Simulation summary

Compound; Symmetry; System; Method; Result
Th3BeSi3H2; P-62m; -; r2SCAN meta-GGA; "mass per unit volume 7.48 g cm⁻³; decomposition energy ΔEd (compound minus competing phases) 152 meV per atom; energy of cohesion 5.02 eV atom⁻¹; Fermi-level density of states 0.51 per eV per atom"
AuInS2; R-3m, rhombohedral; temperature: 300; Boltzmann equation in r2SCAN; average lattice thermal conductivity at 300 K from the Boltzmann transport equation with r2SCAN 10.14 W/m-K
LaPtSi3; I4mm; -; r2SCAN meta-GGA; "α²F-weighted log-average phonon energy from r2SCAN 20.2 meV; λL (clean limit, r2SCAN) 51 nm; coherence length ξ of the defect-free superconductor calculated with the r2SCAN functional 2147 nm; electron–phonon coupling constant times mean square phonon energy in r2SCAN 280 meV²"
CaAg2S2; P-3m1, trigonal; -; DD-RSH-CAM with spin-orbit coupling; computed band gap 2.23 eV